DFT results

optB88-vdW//rev-vdW-DF2 gives the reaction Al(N(CH3)2)F* → AlF* + N(CH3)2* on Al/Co-terminated CoAl(110) (remark: the same calculation in rev-vdW-DF2 missed its lab check) a barrier height from the adsorbed reactant to the transition state of 0.59 eV.
DFT-HSE06 gives L12 TaRh3 (remark: not checked against measurements) a ρλ at constant λ of 11.4 ×10⁻¹⁶ Ω m².
ωB97X-D3(BJ) predicts that gaseous PtH2⁺ (doublet, cation of: platinum dihydride) has a net atomic charge of platinum in the Hirshfeld scheme of 0.83 e, a Hirshfeld atomic charge of each H of 0.09 e, a spin population (Hirshfeld) of the platinum atom of 0.95 and a Hirshfeld spin population on each H atom of 0.03.
r2SCAN+rVV10 predicts that an isolated Mo adatom on Ag(100) (remark: this method missed its lab check on metal adatoms) has an Eb of the adatom relative to the free atom (negative = bound) of -2.103 eV.
rev-vdW-DF2 gives a bilayer of H-WSTe (S-W-Te from the bottom) on WSe2 in AbA AbA stacking (sites lettered from the bottom, anions in capitals, strained to a common lattice) (remark: not checked against measurements; sensitive to the choice of valence shells) a total energy minus that of the AbA BcB stacking sequence of 83.77 meV per unit cell and a spacing of the atomic planes bounding the van der Waals gap of 3.694 Å.
DFT-r2SCAN predicts that Cd solute atom at an Zn lattice site, coherent TB on (111), in ZnSe in F-43m (a rotation twin, charge 0) has a cadmium Bader net charge at the nearest site to the fault plane of 0.80 e, a distance between cadmium and its closest atom, for Cd on the site nearest the fault plane of 2.614 Å, a net atomic charge of Cd from Bader analysis, far from the fault of 0.80 e, a distance between Cd and its closest neighboring atom, far from the fault of 2.611 Å and a V_rel (far from the fault) of 11.0 Å^3.
PBE0-D3(BJ)//ωB97X-D3(BJ) gives the gas-phase dissociative ionization e⁻ + Hf(NMe2)2(OEt) → Hf(NMe2)2⁺ + OEt + 2 e⁻ (remark: not checked against measurements; a structure keeps a stray imaginary mode) a 0 K thermochemical limit for the reaction of 10.50 eV.
r2SCAN with half a core hole gives an O atom (neighbours Zn at 2.00 Å (which has 4 O), Zn at 2.03 Å (4 O), In at 2.08 Å (4 O), In at 2.20 Å (5 O); 2.93 Å from the defect) at an O vacancy (charge 0; the missing O was bonded to 2 In and 2 Zn; nearest metals Zn at 1.8 Å, In at 1.9 Å, Zn at 2.2 Å, In at 2.5 Å and In at 2.9 Å) in amorphous mixed oxide of indium, gallium and zinc in the atomic proportions 2:1:2 (1 eV broadening, energy scale calibrated to ZnO's measured peak) (remark: such values missed their lab check; a learned potential made the glass; it may ionize in a larger cell) a leading-edge position of the O K-edge XAS at σ_abs = 0.25 Mb of 531.75 eV, a centroid energy of the O K-edge absorption spectrum between 528 and 548 eV of 538.68 eV, an E_peak (O K-edge XAS, peak 1 of 4) of 533.3 eV, a hν at the 2nd of 4 O K-edge absorption maxima of 536.9 eV, an energy of the 3rd of 4 absorption maxima at the oxygen K edge of 542.8 eV and an O K-edge NEXAFS peak position (4th of 4) of 547.1 eV.